Computed values

acidic Si–O hydrolysis (cluster: Si(OSiH₃)F₂-OSiH₃, model for: SiO₂, etchant: aq. H₃O⁺), no added explicit water, 1 mol L⁻¹ etchant, associative reaction path by ωB97M-V/SMD//B3LYP-D4 (remark: this method missed its lab check; with so few waters the separated reactants lie too high, so the etchant seems too reactive) → electronic energy of the first saddle point (Si–O bond making with H transfer) relative to the separated-reactant asymptote 56.7 kJ/mol, electronic energy of the intermediate (IM, adduct) relative to the separated-reactant asymptote 16.1 kJ/mol, electronic energy of TS2 (Si-O bond cleavage and H transfer) relative to the separated reactants 54.3 kJ/mol, E_elec(PC) rel. to isolated reactants 11.6 kJ/mol